When gaseous TaHF2 (name: difluorohydridotantalum) is calculated with PBE0-D3(BJ)//ωB97X-D3(BJ) (remark: not checked against measurements; a ground state's spin is unsure), the ionisation energy (vertical) is 8.52 eV, the IE_ad is 8.16 eV, the vertical EA is 0.73 eV and the adiabatic electron affinity is 0.74 eV.